DFT results

formula  case  functional  remark  sphere-projected s population difference for the same atom (defective minus defect-free)
low-density amorphous InGaZnO₄ (5.24 g/cm³)  Zn atom (with a share of the trapped electrons; neighbours O at 1.91 and 2.03 Å; nearest metal Ga at 2.51 Å; 1.72 Å from the defect) at an O vacancy (charge 0; the missing O was bonded to 2 In, 1 Ga and 1 Zn; nearest metals Ga at 1.6 Å, Zn at 1.7 Å, In at 2.5 Å, In at 3.2 Å and Ga at 3.8 Å)  r²SCAN  a learned potential made the glass  0.08